Simulation summary

According to optB88-vdW//rev-vdW-DF2, an adlayer of EtCp on Al-terminated Ni2Al3(10-11) (cell cross-section 1.93 nm^2) (remark: not checked against measurements) has an integral formation energy per adsorbate at 0.5 nm⁻², CH₄(g)/H₂(g) references of 5.20 eV, an integral formation energy per adsorbate at 1.0 nm⁻², CH₄(g)/H₂(g) references of 5.24 eV, an integral formation energy per adsorbate at 1.6 nm⁻², CH₄(g)/H₂(g) references of 5.36 eV, an integral formation energy per adsorbate at 2.1 nm⁻², CH₄(g)/H₂(g) references of 5.40 eV, an integral formation energy per adsorbate at 2.6 nm⁻², CH₄(g)/H₂(g) references of 5.53 eV and an integral formation energy per adsorbate at 3.1 nm⁻², CH₄(g)/H₂(g) references of 5.76 eV.